MgZrO3 (magnesium zirconium trioxide) (R-3, No. 148), wavelength: 193 by HSE06 with independent particles → electronic dielectric constant ε_∞ (HSE06, IPA) 3.60, Abbe number from the HSE06 band structure 45.6
Cu2MgSiTe4 (I-42m, No. 121) by HSE06 with independent particles → electronic dielectric constant ε_∞ (HSE06, IPA) 7.88, linear absorption coefficient at a wavelength of 248 nm from HSE06 hybrid-functional bands 90.86 per μm
Ag2InBS4 (I-4) by HSE06 with independent particles → electronic dielectric constant ε_∞ (HSE06, IPA) 5.94, linear absorption coefficient at a wavelength of 248 nm from HSE06 hybrid-functional bands 50.03 per μm
Mg2VO4 (I41/amd, No. 141) by HSE06 with independent particles → electronic dielectric constant ε_∞ (HSE06, IPA) 3.60, linear absorption coefficient at a wavelength of 193 nm from HSE06 hybrid-functional bands 29.02 per μm
BaMnAsF (P4/nmm) by HSE06 with independent particles → electronic dielectric constant ε_∞ (HSE06, IPA) 6.22, linear absorption coefficient at a wavelength of 248 nm from HSE06 hybrid-functional bands 73.11 per μm
Cu2SiTe3 (Cmc21, No. 36) by HSE06 with independent particles → electronic dielectric constant ε_∞ (HSE06, IPA) 9.68, linear absorption coefficient at a wavelength of 248 nm from HSE06 hybrid-functional bands 92.50 per μm
Sr8Sb4OF2 (I4/mmm) by HSE06 with independent particles → electronic dielectric constant ε_∞ (HSE06, IPA) 6.71, linear absorption coefficient at a wavelength of 193 nm from HSE06 hybrid-functional bands 110.60 per μm
CuCrF6 (R-3, No. 148) by HSE06 with independent particles → electronic dielectric constant ε_∞ (HSE06, IPA) 5.42, linear absorption coefficient at a wavelength of 193 nm from HSE06 hybrid-functional bands 25.61 per μm
HgZn2Te3 (Cc, No. 9) by HSE06 with independent particles → electronic dielectric constant ε_∞ (HSE06, IPA) 7.93, linear absorption coefficient at a wavelength of 248 nm from HSE06 hybrid-functional bands 89.28 per μm
K5CoO2Se (P4/mmm, No. 123) by HSE06 with independent particles → electronic dielectric constant ε_∞ (HSE06, IPA) 3.26, linear absorption coefficient at a wavelength of 193 nm from HSE06 hybrid-functional bands 53.67 per μm
NaZn2InTe4 (I-42m, No. 121) by HSE06 with independent particles → electronic dielectric constant ε_∞ (HSE06, IPA) 6.52, linear absorption coefficient at a wavelength of 248 nm from HSE06 hybrid-functional bands 86.49 per μm
Cu2CdSiS4 (Pmn21, No. 31) by HSE06 with independent particles → electronic dielectric constant ε_∞ (HSE06, IPA) 5.78, linear absorption coefficient at a wavelength of 248 nm from HSE06 hybrid-functional bands 58.18 per μm